Computed values

Ir (space group Fm-3m), I randomly substituted for Ir, defect-to-lattice-site ratio 2.9:100 by DFT (PBEsol) => root-mean-square displacement of atoms from their ideal lattice positions 0.05 angstrom, maximum principal strain of any cell against the equal-volume ideal crystal, uncertainty up to 2 percentage points 0.1 %
Ta (space group Im-3m), randomly placed interstitial F atoms, 12.0 per 100 lattice sites by DFT (PBEsol) (remark: not fully relaxed) => root-mean-square displacement of atoms from their ideal lattice positions 0.22 angstrom, maximum principal strain of any cell against the equal-volume ideal crystal, uncertainty up to 2 percentage points 0.8 %, mean number of tantalum neighbours around an interstitial 4.6
ZrSi2 (space group Cmcm), randomly placed interstitial O atoms, 5.9 per 100 lattice sites by DFT (PBEsol) => root-mean-square displacement of atoms from their ideal lattice positions 0.15 angstrom, maximum principal strain of any cell against the equal-volume ideal crystal, uncertainty up to 2 percentage points 1.5 %, mean number of silicon neighbours around an interstitial 2.2, mean number of zirconium neighbours around an interstitial 2
CuAl2 (space group I4/mcm), Zr randomly substituted for Al, 9% of Al sites, equivalent to 6.2 per 100 total lattice sites by DFT (PBEsol) (remark: many defects may have changed form on relaxing; not fully relaxed) => root-mean-square displacement of atoms from their ideal lattice positions 0.22 angstrom, maximum principal strain of any cell against the equal-volume ideal crystal, uncertainty up to 2 percentage points 1.3 %
HfN (space group Fm-3m), Ta randomly substituted for Hf, 24% of Hf sites, equivalent to 12.0 per 100 total lattice sites by DFT (PBEsol) => root-mean-square displacement of atoms from their ideal lattice positions 0.04 angstrom, maximum principal strain of any cell against the equal-volume ideal crystal, uncertainty up to 2 percentage points 0.2 %
W (space group Im-3m), randomly placed Ta atoms on W sites, 25.0 per 100 lattice sites by DFT (PBEsol) => root-mean-square displacement of atoms from their ideal lattice positions 0.03 angstrom, maximum principal strain of any cell against the equal-volume ideal crystal, uncertainty up to 2 percentage points 0.2 %
RhSi (space group Pnma), Rh randomly substituted for Si, 24% of Si sites, equivalent to 12.0 per 100 total lattice sites by DFT (PBEsol) (remark: the lattice partly rebuilt itself on relaxing; a cell changed shape, which a film might not allow; not fully relaxed) => root-mean-square displacement of atoms from their ideal lattice positions 0.50 angstrom, maximum principal strain of any cell against the equal-volume ideal crystal, uncertainty up to 2 percentage points 10.2 %
Cu (space group Fm-3m), As randomly substituted for Cu, defect-to-lattice-site ratio 2.9:100 by DFT (PBEsol) => root-mean-square displacement of atoms from their ideal lattice positions 0.04 angstrom, maximum principal strain of any cell against the equal-volume ideal crystal, uncertainty up to 2 percentage points 0.5 %